formula & symmetry & theory & mean Rb-site bond distance (CN = 11) [Å] \\
\hline
Rb2ThBr2I4 & C2/m, monoclinic & DFT (r2SCAN) & 4.101 \\